First-principles data

We ran PET-OMat-S (machine-learned potential) on TiMgGeO5 in Amm2 (under biaxial strain of +4.5% in the (100) plane, other dimensions fixed) and found that its E_strain is 49.92 meV atom⁻¹ and its average of the two in-plane principal stresses (tension taken as positive) is 13.88 GPa.
When Sn2CdPb3S6 in Cmmm (biaxial ε∥ = +1.5%, (100) plane) is calculated with r2SCAN (remark: doubtful: the average over energy may be far from the value at the Fermi level itself, and can even change the other way), the density of electronic states g(E) within roughly 0.4 eV on either side of the Fermi level is 0.023 states/eV per atom.
We ran PET-OMat-S (machine-learned potential) on PbSi3Ge4 in P3m1 (remark: without LO-TO splitting) and found that its ω_max(Γ) is 447 cm⁻¹.
When AuPd6Mg in P4/mmm is calculated with PBEsol, the density of electronic states g(E) within roughly 0.2 eV on either side of the Fermi level is 1.043 states/eV per atom.